Simulation summary

DFT-LDA predicts that the (11-20) surface of ZrTiAs2 (space group P-3m1) (5.5 Å film) has a work function of 4.33 eV. r2SCAN meta-GGA predicts that the (010) surface of La6PAs5 (space group C2/m) (19.4 Å film) has a density of states within about 0.2 eV of the Fermi level of 0.148 states/eV per atom. HSE06 hybrid DFT predicts that the In_Zn (q = 0) defect in InLa2Zn (space group P4/mmm, #123) (simulation box of 32 atoms) has a density of states within about 0.4 eV of the Fermi level of 0.669 states/eV per atom. r2SCAN+D3(BJ) predicts that the P_Se defect in AlISe (space group C2/m, #12) (substituted fraction x = 1/12) has a computed widest gap near the Fermi level of 2.384 eV and a computed gap between filled and empty levels of 0.000 eV. vdW-DF3-opt2 predicts that a (0001)-oriented Au3MgPd3 surface (space group P63/m, #176) (d_slab = 9.3 Å) (remark: doubtful: it includes the strain energy of another functional's geometry) has a surface energy of 1.26 J/m². HSE06 hybrid DFT gives MoSi6Zr2 (space group C222, #21) (remark: doubtful: it includes the strain energy of another functional's geometry) a formation energy of -0.52 eV per atom. DFT (PBEsol) predicts that the V_N (q = 0) defect (site 3 of 3) in GaMg2MnN4 (space group Pmn21, #31) (32-atom supercell, elemental reference states) has a formation energy of 1.95 eV. r2SCAN meta-GGA predicts that a (110)-oriented AgBiSr2 surface (space group Fm-3m, #225) (d_slab = 5.6 Å) has a mean distance to the nearest neighbour of 3.332 Å, a distance between the film's outermost nuclei of 2.807 Å and a shortest distance between two atoms of 3.293 Å. OFR2 predicts that the P_Te defect (7-fold site) in Sc7Si2Te2 (space group Imm2, #44) (substituted fraction x = 1/6) has a density of states within about 0.4 eV of the Fermi level of 0.953 states/eV per atom. HSE06 hybrid DFT predicts that the As_Al (q = 0) defect (site 2 of 3) in ordered Ga0.4Al0.6P0.8As0.2 (space group Imm2, #44) (simulation box of 30 atoms) has a computed widest gap near the Fermi level of 0.781 eV. DFT (PBEsol) gives a (101)-oriented CoHf4P surface (space group P4/mcc, #124) (d_slab = 6.1 Å) an ionization potential of 3.73 eV. DFT (PBEsol) gives the Zr_Sc defect in AgAu2Ga2Sc (space group P-3m1, #164) (substituted fraction x = 1/6) a substitution energy of 0.48 eV. r2SCAN meta-GGA predicts that the La_i (q = 0) defect in La2SnZn5 (space group P21/m, #11) (simulation box of 32 atoms) has a largest shift of a host atom of 0.862 Å. DFT (PBEsol) predicts that a (100)-oriented NaNiO2 surface (space group Pmmn, #59) (d_slab = 4.2 Å) has a density of states within about 0.2 eV of the Fermi level of 0.867 states/eV per atom, a spin polarisation near the Fermi level of -35.59 % and a largest spin moment on one atom of 0.586 μB. DFT (PBEsol) gives a sheet of NiSe2 a computed gap between filled and empty levels of 0.123 eV. r2SCAN meta-GGA predicts that a (001)-oriented orthorhombic B2CU surface (d_slab = 8.1 Å) has a work function of 4.48 eV. r2SCAN meta-GGA gives the Pd_Pt defect in PtRh3Y4 (space group P4/mmm, #123) (substituted fraction x = 1/4) a substitution energy of 0.74 eV. PET-MAD-S 1.6 (machine-learned potential) gives a neutral Bi vacancy in AuNiBi (space group F-43m) (24-atom cell, from the pure elements) a formation energy of 2.72 eV. HSE06 hybrid DFT predicts that the Cl_N defect (site 3 of 3) in C3N6Y2 (space group C2/m, #12) (4.17% Cl doping) has a computed widest gap near the Fermi level of 3.696 eV and a computed gap between filled and empty levels of 3.696 eV. DFT (PBEsol) predicts that the Mn_Ge defect in hexagonal GeO2 (substituted fraction x = 1/9) has a net spin moment of the cell of 3 μB and a largest spin moment on one atom of 2.293 μB. DFT (PBEsol) predicts that the Ni_Si defect in cubic BaSi2 (substituted fraction x = 1/16) (remark: doubtful: it includes the strain energy of another functional's geometry) has a substitution energy of -0.09 eV. BEEF-vdW predicts that a (101)-oriented Ag9Cu surface (space group P4/mmm, #123) (d_slab = 8.5 Å) has a density of states within about 0.2 eV of the Fermi level of 0.297 states/eV per atom. HSEsol predicts that F5Rb2Ti (space group Immm, #71) has a net magnetic moment of 0.12 μB per atom. r2SCAN meta-GGA gives a (001)-oriented CdPb4S5 surface (space group Immm, #71) (d_slab = 10.3 Å) an ionization potential of 4.38 eV. optB88-vdW gives a (0001) film of Mg4IrCu2 (about 14 Å thick (on the ordered crystal's own axes), with Al for the outermost Mg) a computed band gap of 0.00 eV. DFT (PBEsol) gives the Pt_Ni defect (4-fold site) in AuNi5Te8 (space group I-4m2, #119) (substituted fraction x = 1/10) a density of states within about 0.4 eV of the Fermi level of 0.580 states/eV per atom. rVV10 gives a sheet of BiInTe3 (space group P21/m, #11) (1-layer) a mean electron effective mass of 0.23 electron masses. PET-OMAD-S (machine-learned potential) predicts that a neutral Na vacancy (site 1 of 2) in Na2ScSbTe4 (space group P2/m) (32-atom cell, from the pure elements) has a formation energy of 1.62 eV. r2SCAN+rVV10 gives a neutral Li interstitial in Pb5S2Se2Te (space group Cm) (30-atom cell, from the pure elements) (remark: doubtful: it includes the strain energy of another functional's geometry) a formation energy of -0.38 eV. PET-MAD-S 1.6 (machine-learned potential) predicts that Mg3Zn2SSe4 (space group C2) has a formation energy of -1.25 eV per atom. HSE06 hybrid DFT predicts that Na2PtTe2 (space group Cmc21, #36) has a computed smallest direct gap of 2.057 eV. DFT (PBEsol) gives the V_Ag (q = 0) defect in AgLa2Ni (space group P21/m, #11) (simulation box of 32 atoms) a density of states within about 0.4 eV of the Fermi level of 0.947 states/eV per atom.